Simulation summary

When CH2CC/Ru(10-15) is calculated with optB88-vdW//rev-vdW-DF2 (remark: the same calculation in rev-vdW-DF2 missed its lab check), the formation energy (against CH4(g) and H2(g)) is 2.22 eV.

When a free-standing (112) film of 12 cation layers cut from tetragonal (P42/nmc) ZrO2 (indexed on a 3.6 × 3.6 × 5.2 Å cell, bare) is calculated with PBEsol on r²SCAN+rVV10 geometries (remark: not checked against measurements), the surface energy (mean of both faces) is 1.6 J/m2, the energy relative to the bulk monoclinic (P21/c) phase is 379.3 meV per cation, the energy of the crystal that it was cut from relative to the bulk monoclinic (P21/c) phase is 78.7 meV per cation and the magnitude of the difference between its faces' vacuum levels is 0.00 eV.

When Mo(CO)6 adsorbed on a full inhibitor layer of methanethiol (bound by MeSH → CH3S* + ½ H2; 7.8 per nm²) on clean (110) surface of molybdenum (1.54 nm² periodic slab, gas held at 10 Pa) is calculated with transition-state theory on r²SCAN+rVV10 (remark: not checked against measurements; with estimated vibrations), the log10 of the equilibrium fractional coverage by the intact molecule, ignoring reactions (250 °C) is -9.0.

When a vanadium-on-gallium substitution in GaAs (defect conc. 1E20/cm³, zero charge, 2 unpaired e⁻, temp. 300 K, relaxation-time approx.) is calculated with PBEsol (partly with r²SCAN force constants) + T-matrix and Boltzmann transport (remark: the same calculation in r2SCAN missed its lab check; leaves out scattering by the defect's spin or reorientation; from a small supercell, whose images affect the defect strongly), the phonon frequency (below which 50% of the heat is carried) is 1.5 THz and the phonon mean free path (below which 50% of the heat is carried) is 190 nm.

When a surface Ti atom (bonded to 7 Si, and to N of the adsorbate; 0.1 Å below the adsorbate-free surface's top heavy atom) beside intact adsorbed N2 on clean C54 TiSi2(001) surface (surface coverage 0.64 nm⁻²) is calculated with r²SCAN on r²SCAN+rVV10 geometries (remark: the thin slab distorts; the surface is metastable, as it has a lower form; a bond of the surface opens), the Bader charge of Ti (ground state) is 1.34 e and the Bader charge of Ti (with the core hole, counting its charge) is 0.94 e.

When the process CoClBr2(g) + e⁻ → CoClBr(g) + Br⁺(g) + 2e⁻ is calculated with PBE0-D3(BJ)//ωB97X-D3(BJ) (remark: not checked against measurements), the thermochemical threshold energy at 0 K is 13.20 eV.

We ran ωB97M-V//ωB97X-D3(BJ) on the reaction S(NH2)2(g) + e⁻ → H2NS⁻(g) + NH2(g) (remark: not checked against measurements) and found that its thermochemical threshold energy at 0 K is 1.50 eV.

We ran r²SCAN on HSE06 geometries on a titanium interstitial defect in GaN (charge +2, spin 1, about C3v symmetry, nucleus: Ti with 6 N at 2.12 to 2.34 Å and 6 Ga at 2.34 to 2.65 Å, part of the defect and with the most spin) (remark: transition-metal guests' couplings missed their lab check; the orbital term is left out, and may be large; in a test radical the isotropic part was over 25% off the all-electron value) and found that its axial ⁴⁷Ti hyperfine coupling b (A∥ = a + 2b) is 3.46 MHz.

When a tungsten interstitial defect in Si (charge +1, spin 1/2, about C3v symmetry, nucleus: Si with 4 Si at 2.35 to 2.36 Å, 4.53 Å from the atom with the most spin, mean of 3 alike) is calculated with r²SCAN on HSE06 geometries (remark: sensitive to the k-mesh; the isotropic part lacks core polarization), the isotropic ²⁹Si hyperfine coupling a is -8.29 MHz and the axial ²⁹Si hyperfine coupling b (A∥ = a + 2b) is -0.43 MHz.

We ran r²SCAN+rVV10 on polar orthorhombic (Pca21) HfO2 with Mg on 3.12% of the cation sites and compensating vacancies on 1.56% of the O sites (-1% biaxially strained (111) film, disorder represented by a single Hf31MgO63 SQS, concerted polarization flip along the tetragonal pathway) and found that its volume per cation site (at the transition state) is 32.82 Å³ and its theoretical band gap (at the transition state) is 4.7 eV.

We ran PBEsol on SrTiO3 crystallized in a perovskite lattice ((001)-oriented film under -3% biaxial strain, space group I4cm, pseudocubic setting with a ≤ b) (remark: the same calculation in PBEsol on the r2SCAN+rVV10 structure missed its lab check) and found that its optical permittivity along a is 6.17, its optical permittivity along b is 6.17 and its optical permittivity along c is 5.51.

When the ligand-exchange pathway from MoCl4 + AlH3 to MoHCl3 + AlH2Cl in the gas phase is calculated with ωB97X-D3(BJ), the Mo-Cl distance (reacting bond in the first reactant) is 2.22 Å, the Mo-Cl Mayer bond order (reacting bond in the first reactant) is 1.12, the Hirshfeld charge on the Mo in the first reactant is 0.61 e, the Al-H distance (reacting bond in the second reactant) is 1.59 Å, the Al-H Mayer bond order (reacting bond in the second reactant) is 0.95 and the Hirshfeld charge on the Al in the second reactant is 0.49 e.

We ran r²SCAN+rVV10 on an unsupported 6-cation-layer HfO2 (-111) slab cleaved from the monoclinic P21/c phase (bare, doped with 1 Al for Hf and 1 interstitial H per 44 Å² cell, dopants in the outermost cation layer) (remark: not checked against measurements; the k-mesh can miss a band edge) and found that its ionisation energy (face near the dopants) is 6.55 eV, its ionisation energy (far face) is 6.85 eV, its electron affinity (face near the dopants) is 2.37 eV, its electron affinity (far face) is 2.66 eV and its theoretical band gap (counting any surface states) is 4.2 eV.

When an O atom (bonded to 2 In and 1 Zn; 2.77 Å from the defect) at an O vacancy holding two H (charge +2; as one H on metal and a hydroxyl; the missing O was bonded to 4 In; nearest metals In at 2.0 Å, In at 2.1 Å, In at 2.4 Å, In at 2.6 Å and In at 3.5 Å) in amorphous In-Zn oxide (In:Zn = 1:1) is calculated with LAK on r²SCAN geometries (remark: such values missed their lab check; a learned potential made the glass), the quadrupole coupling C_Q of ¹⁷O is 4.37 MHz.

We ran scalar-relativistic Hartree-Fock on an isolated system of one neutral arsenic atom and one neutral barium atom (lowest electronic state found, relative to the separated-atom limit) (remark: not checked against measurements) and found that its interaction energy (0.3 Å apart) is 10724.2 eV, its interaction energy (0.35 Å apart) is 7296.4 eV, its interaction energy (0.4 Å apart) is 5049.1 eV, its interaction energy (0.45 Å apart) is 3560.5 eV, its interaction energy (0.5 Å apart) is 2600.5 eV and its interaction energy (0.6 Å apart) is 1487.1 eV.

We ran RPBE//rev-vdW-DF2 on the reaction Co(PF2)(PF3)* → Co(PF2)* + PF3* on Al/Co-terminated CoAl(110) (remark: this method puts whole depositions too far uphill) and found that its reaction energy (each species adsorbed separately) is -0.11 eV.

When an isolated system of one neutral aluminum atom and one neutral silicon atom (lowest electronic state found, relative to the separated-atom limit) is calculated with scalar-relativistic CCSD(T) (remark: not checked against measurements), the interaction energy (0.125 Å apart) is 9382.9 eV, the interaction energy (0.15 Å apart) is 6916.6 eV, the interaction energy (0.2 Å apart) is 4070.9 eV, the interaction energy (0.25 Å apart) is 2560.7 eV, the interaction energy (0.3 Å apart) is 1704.8 eV and the interaction energy (0.35 Å apart) is 1197.1 eV.

When cyclo[CH2CH2CH2CHCH] adsorbed on N-terminated ε-TaN(10-11) is calculated with r²SCAN+rVV10//rev-vdW-DF2 (remark: the same calculation in rev-vdW-DF2 missed its lab check on binding energies), the harmonic free energy of adsorption at 10 Pa (200 °C) is -0.98 eV, the harmonic free energy of adsorption at 10 Pa (300 °C) is -0.69 eV and the harmonic free energy of adsorption at 10 Pa (400 °C) is -0.41 eV.

We ran r²SCAN+rVV10 on a slab model of the antipolar orthorhombic Pbca HfO2 (100) surface (free-standing, 6 cation layers) (10.0 × 5.2 × 5.0 Å cell setting, each surface with 1 × (2 N in place of 3 O) per 26 Å² cell) (remark: not checked against measurements) and found that its surface energy (mean of both faces, relative to the crystal and free NH3 and H2O at 0 K) is 5.5 J/m2, its energy relative to the bulk monoclinic (P21/c) phase and free NH3 and H2O at 0 K is 1540.3 meV per cation, its energy of the crystal that it was cut from relative to the bulk monoclinic (P21/c) phase is 24.0 meV per cation, its energy change from the bare film (per 3 O replaced by 2 N, taking up NH3 and giving off H2O, negative if favorable) is 5.207 eV, its magnitude of the difference between its faces' vacuum levels is 0.00 eV and its change in ionisation energy from the bare film (from the bulk band edge, mean of both faces) is -0.30 eV.

We ran optB88-vdW//rev-vdW-DF2 on Rh(C2H4)2Cp adsorbed on Rh(111) (remark: the same calculation in rev-vdW-DF2 missed its lab check on binding energies) and found that its harmonic free energy of adsorption at 10 Pa (200 °C) is -0.07 eV, its harmonic free energy of adsorption at 10 Pa (300 °C) is 0.20 eV and its harmonic free energy of adsorption at 10 Pa (400 °C) is 0.47 eV.

When the gas-phase reaction ZnH(NEt2) → ZnH(NHEt) + C2H4 is calculated with ωB97M-V//PBE0-D3(BJ) (remark: not checked against measurements), the activation enthalpy at 298 K (one step) is 272.1 kJ/mol, the Gibbs energy of activation at 298 K and 1 bar (one step) is 270 kJ/mol, the Gibbs energy of activation at 500 K and 1 bar (one step) is 268 kJ/mol and the Gibbs energy of activation at 700 K and 1 bar (one step) is 266 kJ/mol.

We ran transition-state theory on RPBE//r²SCAN+rVV10 on the reaction AsH3(g) → AsH2* + H* (dissociative adsorption; AsH2 goes to the Ge atom and H to the Sn atom) at the two atoms of one dimer (bare Ge and bare Sn) on clean Ge(001) 2×1 (A = 2.56 nm² per surface cell) (remark: r2SCAN+rVV10 missed its lab check on barriers) and found that its log10 of the rate of crossing the barrier in s⁻¹ (from the gas at 1 Torr, per free site, 300 °C) is -4.0, its log10 of the rate of crossing the barrier in s⁻¹ (from the gas at 1 Torr, per free site, 400 °C) is -3.1, its log10 of the rate of crossing the barrier in s⁻¹ (from the gas at 1 Torr, per free site, 500 °C) is -2.3 and its log10 of the rate constant of crossing the barrier in s⁻¹ (from the adsorbed state, 300 °C) is 5.2.

When CCH2CH2CCCHCHC(a) → CCH2CH2C(a) + CCHCHC(a) on oxygen-precovered iridium (111) at 5.8 O nm⁻² (in-plane cell area 1.03 nm²) is calculated with RPBE//rev-vdW-DF2 (remark: not checked against measurements; the layer rearranges into a higher form than its reference, and a lower one may exist), the reaction energy (each species adsorbed separately) is -0.04 eV.

We ran LAK on Cu4LaP3 (space group P4/nmm) (at the r2SCAN equilibrium geometry) and found that its ballistic conductance per area (across the (001) plane) is 0.162 ×10¹⁵ S/m², its ballistic conductance per area (across the (100) plane) is 0.214 ×10¹⁵ S/m², its ballistic conductance per area (across the (110) plane) is 0.230 ×10¹⁵ S/m², its ballistic conductance per area (across the (101) plane) is 0.222 ×10¹⁵ S/m² and its ballistic conductance per area (across the (111) plane) is 0.233 ×10¹⁵ S/m².